We ran HSE06 on r²SCAN geometries on an O atom (bonded to 1 In, 2 Ga and 1 Zn; to 1 In, 1 Ga and 1 Zn without the defect; 3.20 Å from the defect) at an O vacancy (charge 0; the missing O was bonded to 1 In, 1 Ga and 2 Zn; nearest metals Zn at 1.7 Å, Zn at 1.7 Å, Ga at 1.7 Å, In at 2.4 Å and In at 3.4 Å) in amorphous InGaZnO4 (cooled at 270 K/ps) (remark: such values missed their lab check; a learned potential made the glass; includes a lasting rearrangement of the glass) and found that its ¹⁷O quadrupolar coupling constant C_Q is 2.87 MHz.